MgZn3O4 in P63mc, shells: O 2p Zn 3d
functional: PBEsol-1/2 on O 2p and Zn 3d
difference between the direct and fundamental band gaps (PBEsol-1/2 on O 2p and Zn 3d): 0.00 eV